compound, symmetry, system, theory, remark, result, expt.
Zn5S2Se2Te, R3m, -, PET-MAD-S 1.6 (machine-learned potential), -, c44 26.20 GPa, -
VSnS4, -, "sheet, +2% uniaxial strain in its plane, at right angles to a shortest lattice vector, other dimensions held", DFT (PBEsol), -, magnetic moment per atom 0.11 μB per atom, -
LiCuCl2, "R-3m, rhombohedral", P = 3 GPa, DFT-LDA, -, direction-averaged hole mass m_h (harmonic mean) 1.499 m_0, -
CuZr, "Cmcm, orthorhombic", -, EAM (force field), doubtful: it relaxed to a cell whose proportions differ from the given one's by over 8%, mean atomic volume 18.2 Å^3/atom, -
CdHg3STe3, Pmm2, "+2.25% uniaxial strain along [100], other dimensions held", PET-OMAD-S (machine-learned potential), -, strain energy per atom 3.201 meV per atom; uniaxial stress (tension positive) 1.402 GPa, -
ScV2N2I, "P-6m2, hexagonal", -, TPSS, doubtful: it includes the strain energy of another functional's geometry, formation energy from the elements -0.71 eV/atom, -
YSc2In3N6, "Cm, monoclinic", "biaxially strained by +2.4% in the (001) plane, cell otherwise fixed", DFT (PBE), -, mean nearest-neighbor separation 2.319 Å; minimum first-shell distance around In 2.322 Å; distance from indium to the furthest atom in its first coordination sphere 2.463 Å, -
ScGa3O6, Cm, -, DFT (PBEsol), -, computed E_g (direct) 2.433 eV, -
Ni5Zn4Ga, "P4/m, tetragonal", -, DFT (PBEsol), -, average DOS within approximately ±0.2 eV of the Fermi level 0.535 states/eV per atom, -
InGa4P5, "R3m, rhombohedral", -, DFT (PBE), -, theoretical density 4.150 g/cc; mean nearest-neighbor separation 2.397 Å; a-axis length 3.956 Å; unit-cell parameter c 48.60 Å; average nearest-neighbor distance at the 4-coordinate P site 2.426 Å, -
SnSi3Ge4, "P-4m2, tetragonal", +1.6% [001] uniaxial strain, r2SCAN meta-GGA, -, mean atomic volume 23.2 Å^3/atom, -
lithium niobate-type ZnGeO3, -, "biaxial ε_∥ = +2%, (10-10) plane", DFT-LDA, -, effective mass of electrons 0.22 m_0, -
Hf3Co3GeSi2, "P-6, hexagonal", -, MACE-MPA-0 (machine-learned potential), -, c44 135.8 GPa; isotropic Poisson ratio (VRH) 0.288; isotropic aggregate V_P 5.444 km/s; aggregate shear-wave velocity V_S 2.969 km/s; Θ_D (elastic) 401.7 K, -
Ti3Hf2Nb3Si8, "Pmm2, orthorhombic", -, DFT (PBE), -, mean atomic volume 15.9 Å^3/atom, -
cubic GeTe, "Fm-3m, cubic", -, r2SCAN meta-GGA, -, formation energy from the elements 0.00 eV/atom, GeTe (R3m): formation enthalpy -32.64 kJ/mol (298 K)
TaMoSe4, "P-6m2, hexagonal", -, rev-vdW-DF2, -, mean atomic volume 21.3 Å^3/atom, -
Hf3Si3N8, "P-6, hexagonal", -, PET-OMAD-S (machine-learned potential), without LO-TO splitting, maximum zone-center phonon frequency (no LO-TO splitting) 956 cm^-1, -
TiWAl2, "P3m1, trigonal", -, DFT (PBE), -, mean atomic volume 16.2 Å^3/atom, -
NbN, "Fm-3m, cubic", -, PBEsol+SOC, doubtful, DOS(E_F) 0.484 states/eV per atom; average Fermi velocity 8.317 10⁵ m/s, -
AlN, -, "biaxial ε_∥ = +1.5%, (0001) plane", DFT (PBE), -, "softest optical mode frequency at q = 0 (negative if unstable) 242.2 cm^-1; relative permittivity ε_r (electronic contribution, averaged over directions) 4.587", unstrained AlN (P63mc): electronic permittivity 4.6
Ga2Al3P2As3, "Imm2, orthorhombic", "biaxially strained by -3% in the (100) plane, cell otherwise fixed", DFT (PBE), -, mean nearest-neighbor separation 2.368 Å; minimum first-shell distance around As 2.415 Å; distance from arsenic to the furthest atom in its first coordination sphere 2.432 Å, -
Na4HgCrO5, Cmcm, -, r2SCAN meta-GGA, -, largest single-site spin moment (m_max) 1.970 μ_B, -
sinoite (Si2N2O), -, "biaxial ε_∥ = +3%, (001) plane", HSE06@PBE, -, computed electronic band gap 6.07 eV, -
ZrSiC2, P3m1, -, PET-OMat-S (machine-learned potential), -, Hill shear modulus 40.86 GPa; Hill-averaged Young's modulus 112.7 GPa; c11 271.0 GPa; c12 91.70 GPa; c13 87.44 GPa; c33 323.5 GPa, -